First-principles data

α-cristobalite SiO$_2$(101) surface with 4.9 single silanol groups per nm², band of the Si-O stretch of OH bonded to Si (the lower in wavenumber of 2 such; one mode per cell) at the reacting site after the step O-H* + Mo(NtBu)2(NMe2)2 → O-Mo(NtBu)2(NMe2)* + HNMe2, 1.6 nm² cell | GGA-PBEsol (remark: such values missed their lab check in r2SCAN+rVV10; the product may have lower forms) | ν̃_harm: 887 cm-1
a-In–Ga–Zn–O with cation ratio In:Ga:Zn = 5:1:6, O atom (bonded to 4 In at 2.02 to 2.58 Å), defect-free, quenched sample 6 | LAK on r²SCAN geometries (remark: such values missed their lab check; a learned potential made the glass) | C_Q(¹⁷O): 3.21 MHz
Al in place of Ti at the (131) twin boundary in C54-phase TiSi$_2$, 1.37 solute atoms per nm², with a the shortest axis and c the longest | GGA-PBEsol (remark: not checked against measurements) | minimum E$_{seg}$ with respect to an equivalent bulk TiSi$_2$ site (negative if bound): -0.61 eV
amorphous-Al$_2$O$_3$/β-Ga$_2$O$_3$($\bar{2}$01) stack, O vacancy with added 2 F (charge 0; 0.9 Å into the amorphous Al2O3 from the interface; nearest its centre are F at 0.9 Å, F at 1.3 Å and Al at 1.6 Å) in a stack | PBEsol on HSE06 geometries (remark: atoms' shifts narrowly missed their lab check; one small model of the interface; the glass has partly ordered) | defect-induced Al 2p BE shift in the initial-state approximation (one atom, 1.6 Å from the defect center): 0.33 eV | defect-induced Al 2p BE shift in the initial-state approximation (one atom, 2.4 Å from the defect center): 0.48 eV | defect-induced Al 2p BE shift in the initial-state approximation (one atom, 2.5 Å from the defect center): -0.22 eV | defect-induced O 1s BE shift in the initial-state approximation (one atom, 2.6 Å from the defect center): 0.01 eV | defect-induced initial-state O 1s binding-energy shift for one atom 2.7 Å from the defect center (lower-valued of 2 site types at that distance): -0.40 eV | defect-induced O 1s core-level binding energy shift (initial-state approximation, single atom at 2.7 Å from the defect centre, higher-valued of 2 groups there): -0.12 eV
β-Si3N4(0001) with 6.0 NH2 and 6.0 NH per nm², band of the bend of CH bonded to two C and Ru (mixed with the C-C stretch of CH bonded to two C and Ru; the 3rd highest in wavenumber of 4 such; 2 modes per cell) at the reacting site after the step N-H* + RuCp2 → N-Ru(C5H5)* + CpH, 1.5 nm² cell | GGA-PBEsol (remark: not checked against measurements; the product may have lower forms) | per-cell infrared absorption intensity for light polarized normal to the surface: 15 km/mol
alpha-Al$_2$O$_3$ (R$\bar{3}$c), Y substitutional on Al complexed with a Zn substitutional on Al, charge +1, spin 1, about C1 symmetry, nucleus: Zn with 4 O at 1.87 to 2.05 Å, part of the defect, 2.51 Å from the atom with the most spin | r²SCAN on HSE06 geometries (remark: the isotropic part lacks core polarization) | a$_{iso}$(⁶⁷Zn): -12.4 MHz | Zn-67 anisotropic HFCC A$_{dip}$ (A∥ = A$_{iso}$ + 2A_dip): -1.64 MHz
ZrHfO$_4$ (Pc), Sc substitutional on Hf complexed with a missing O atom, an ordered alloy, in its lowest form at each charge | HSE06 (remark: the supercell may bias an open shell's anisotropy; not checked against measurements) | Fermi level above E$_V$ at which the stable charge state changes between +1 and 0, for a hydrostatic volume change of -1.5%: 4.062 eV | Fermi level above E$_V$ at which the stable charge state changes between +1 and 0, for a hydrostatic volume change of +1.5%: 4.101 eV | (+1/0) charge transition level above the VBM at -2% biaxial strain in the (001) plane: 4.080 eV | (+1/0) charge transition level above the VBM at +2% biaxial strain in the (001) plane: 4.092 eV | defect level E(+1/0) − E$_v$, uniaxially stressed along [100] to -1% strain: 4.067 eV | defect level E(+1/0) − E$_v$, uniaxially stressed along [100] to +1% strain: 4.096 eV
reaction Ru(cymene)(tmm)* → Ru(cyclo[C(C(CH3)2)CHCHC(CH3)CHCH])(tmm)* + H* on Ru(0001) precovered with 7.5 O per nm², 1.59 nm² cell, cymene: p-cymene, tmm: trimethylenemethane | harmonic transition-state theory on r²SCAN+rVV10//rev-vdW-DF2 (remark: the same calculation in rev-vdW-DF2 missed its lab check on clean surfaces' barriers; the barrier may be too high, as the path starts above the reactants' lowest state; may be too fast, as any rise to the separated fragments isn't counted) | log10(k$_1$/s⁻¹), forward step, T = 200 °C: 1.7 | log10(k$_1$/s⁻¹), forward step, T = 300 °C: 3.6 | log10(k$_1$/s⁻¹), forward step, T = 400 °C: 4.9
3C-SiC (F-43m), N on C's site next to a vacancy of Si, 3C polytype, charge -1, spin 1, about C3v symmetry, nucleus: C with 4 Si at 1.88 to 1.91 Å, 2.97 Å from the atom with the most spin, mean of 6 alike | r²SCAN on HSE06 geometries (remark: in a test radical the isotropic part was over 25% off the all-electron value) | A$_{iso}$(¹³C): 7.75 MHz | b(¹³C) (where A∥ = a + 2b): 1.78 MHz
homogeneous gas reaction in which SiH$_2$I$_2$ and BCl$_3$ swap ligands to yield SiHClI$_2$ and BHCl$_2$ | transition-state theory with Eckart tunneling on ωB97M-V//ωB97X-D3(BJ) (remark: not checked against measurements) | log10 of the per-collision reaction probability at 100 °C in the high-pressure limit: -18.7 | log10 of the per-collision reaction probability at 200 °C in the high-pressure limit: -16.0 | log10 of the per-collision reaction probability at 300 °C in the high-pressure limit: -14.2 | log10 of the per-collision reaction probability at 400 °C in the high-pressure limit: -12.9
a-In–Ga–Zn–O with cation ratio In:Ga:Zn = 3:2:1, O atom (bonded to 3 In and 1 Ga at 1.87 to 2.37 Å), defect-free, quenched sample 6 | LAK on r²SCAN geometries (remark: such values missed their lab check; a learned potential made the glass) | C_Q(¹⁷O): 2.80 MHz
a-In–Ga–Zn–O with cation ratio In:Ga:Zn = 4:1:1, O atom (bonded to 4 In; 2.75 Å from the defect) at interstitial H (charge -1; as a hydroxyl; nearest metals Zn at 2.5 Å, In at 2.5 Å, In at 2.7 Å, In at 2.8 Å and In at 3.0 Å) | LAK on r²SCAN geometries (remark: such values missed their lab check; a learned potential made the glass; metals trap two of the electrons, and in HSE06 such forms are almost never as stable as charge +1; includes a lasting rearrangement of the glass) | C_Q(¹⁷O): -1.41 MHz
Al vacancy near the Si$_3$N$_4$/polar-Al$_{0.25}$Ga$_{0.75}$N interfaces, 3.9 Å into the Al0.25Ga0.75N from interface 2, the N face, (000-1), of Al0.25Ga0.75N against Si3N4, at a site bonded to 4 N | HSE06 (remark: one site in one model; this method missed its lab check) | (0/-1) charge transition level above the VBM of amorphous Si$_3$N$_4$: 1.15 eV | separation between the amorphous Si$_3$N$_4$ conduction-band edge and the 0/-1 trap level, E$_C$ − E$_t$: 3.30 eV
single silver atom substituted into the titanium lattice 4.5 Å beneath the (0001) face | rev-vdW-DF2 (remark: magnetic, but relaxed without spin) | vertical position of Ag above the clean surface's outermost atoms: -4.48 angstrom | off-centre displacement of the silver atom: 0.05 angstrom | Ag–Ti nearest-neighbour distance: 2.87 angstrom | q$_{Bader}$(Ag): -1.51 e | maximum host-atom displacement: 0.08 angstrom
clean NiSi(010) (Pnma setting, b the shortest axis), C atom (in C4H9S; bonded to 3 H and C) of reacted BuSH (split into C4H9S (on Si) and H (on Si)), coverage 0.89 per nm² | r²SCAN on r²SCAN+rVV10 geometries (remark: the thin slab distorts; the surface is metastable, as it has a lower form; other products may be lower; the hole is probably overscreened in this small cell) | net Bader charge of the core-ionized carbon atom, core-hole charge included: -1.09 e | Bader electrons gained by the adsorbate upon core-hole creation (overestimates the charge transfer): 0.31
amorphous ternary oxide containing gallium and zinc in a mole ratio of 5 to 1, O vacancy (charge +1; the missing O was bonded to 4 Ga; nearest metals Ga at 1.8 Å, Ga at 2.0 Å, Ga at 2.2 Å, Ga at 2.4 Å and Ga at 3.0 Å) | LAK on r²SCAN geometries (remark: not checked against measurements; a learned potential made the glass; this form is never the stable one in HSE06) | second-moment width √M$_2$ of the full In, Ga and H ESR hyperfine envelope: 133.6 mT | standard deviation of the full EPR spectrum due to In, Ga and H hyperfine splittings excluding the largest-contributing nucleus: 7.3 mT | participation ratio (PR) of the spin density as a fraction of a roughly 170-atom cell: 0.026
monoclinic Ga$_2$O$_3$, Al substitutional on Ga complexed with a Li substitutional on Ga, charge 0, spin 1, on the Ga site with 4 O at a mean 1.84 Å and the Ga site with 6 O at a mean 2.00 Å, about C1 symmetry, nucleus: Li with 4 O at 1.84 to 1.98 Å, part of the defect, 1.96 Å from the atom with the most spin | HSE06 | a$_{iso}$(⁷Li): -3.07 MHz | ⁷Li dipolar hyperfine coupling T (A∥ = a$_{iso}$ + 2T): -1.16 MHz | quadrupole coupling constant χ(⁷Li): 0.28 MHz | EFG asymmetry parameter η: 0.56 | Voronoi atomic spin population ρ: -0.008 electrons | s-orbital spin population in the atom's PAW sphere: -0.001 electrons
a-In–Ga–Zn–O with cation ratio In:Ga:Zn = 3:1:1, O atom (bonded to 1 In and 2 Ga; 3.37 Å from the defect) at interstitial H (charge +1; as a hydroxyl; nearest metals In at 2.5 Å, Ga at 2.6 Å, Zn at 2.6 Å, In at 2.6 Å and In at 2.7 Å) | r²SCAN (remark: such values missed their lab check; a learned potential made the glass) | C_Q(¹⁷O): 5.02 MHz | EFG asymmetry parameter η: 0.28
a-In–Ga–Zn–O with cation ratio In:Ga:Zn = 2:1:2, O atom (bonded to 2 In and 2 Zn; 2.63 Å from the defect) at an O vacancy holding two H (charge 0; as two H on metals; the missing O was bonded to 2 In and 1 Zn; nearest metals Zn at 2.0 Å, In at 2.1 Å, Zn at 2.9 Å, In at 3.1 Å and Zn at 3.4 Å) | r²SCAN (remark: not checked against measurements; a learned potential made the glass; includes a lasting rearrangement of the glass; with the core hole its sign may differ) | initial-state O 1s binding energy relative to the average for oxygen in the defect-free film: -0.31 eV | O 1s BE shift (initial state only, same atom, defective minus pristine): -0.15 eV
wurtzite GaN (P63mc), Cd on Ga's site next to Cd on Ga's site, net spin 1 μB at charge -1 and 0 μB at charge -2 | HISS (remark: the pair isn't bound at some charges; from an extrapolated curve; such barriers missed their lab check, and real ones can be far lower) | classical thermal barrier for hole capture from the 1D configuration-coordinate model, starting charge state -2: 1.02 eV
ScAl7N8 (Cm), interstitial Ta, an ordered alloy, with the pure elements as reservoirs | HSE06 (remark: a lower state may be missing; a hybrid suits this metal reservoir poorly; not checked against measurements) | E$_{form}$ at the VBM (q = -1): 13.42 eV | E$_{form}$ at the VBM (q = -3): 23.88 eV
Si(110) covered with hydrogen except at the reacting site, band of the Si-H stretch of SiH bonded to three Si (one mode per cell) at the reacting site after the step Si2H6(g) → SiH3* + SiH3* (at two bonded surface atoms (bare Si and bare Ge)), 1.3 nm² cell | r²SCAN+rVV10 (remark: the product may have lower forms) | bond length averaged over the stretching bonds: 1.491 angstrom | interatomic force constant along the bond axis, from the Cartesian Hessian: 16.1 eV/Å²
yttrium and chlorine co-doped monoclinic Hf$_{0.5}$Zr$_{0.5}$O$_2$ (P21/c) with cation-site and anion-site dopant fractions of 6.25% and 3.12% respectively, stress-free, one quasi-random Hf15Zr15Y2O62Cl2 cell | HSE06 (remark: not checked against measurements) | one third of the trace of the optical dielectric tensor: 4.41
diamond-cubic Ge, substitutional Sn atom complexed with a H interstitial, at the measured lattice, charge 0, spin 1/2, about C3v symmetry, nucleus: Ge with 4 Ge at 2.45 Å, 4.11 Å from the atom with the most spin, mean of 3 alike | HSE06 (remark: this charge is never the stable one; sensitive to the k-mesh) | Voronoi atomic spin population ρ: 0.021 electrons | s-orbital spin population in the atom's PAW sphere: 0.003 electrons | l = 1 component of the spin population in the atom's PAW sphere: 0.010 electrons | integrated d spin density inside the atomic PAW sphere: 0.001 electrons